Calculations on a Zr–Si defect pair (ZrHf–SiHf) in monoclinic hafnium oxide (P21/c, no. 14) (charge -1, spin 1/2, about C1 symmetry, nucleus: O with 1 Si at 1.67 Å and 2 Hf at 2.11 to 2.19 Å, 1.67 Å from the atom with the most spin) with DD-PBE0 on HSE06 geometries yield an isotropic ¹⁷O hyperfine coupling a of -63.7 MHz, an axial ¹⁷O hyperfine coupling b (A∥ = a + 2b) of -8.69 MHz, a quadrupole coupling eQVzz/h of ¹⁷O of -3.34 MHz and a net spin on the atom (in its Voronoi cell) of 0.053 electrons.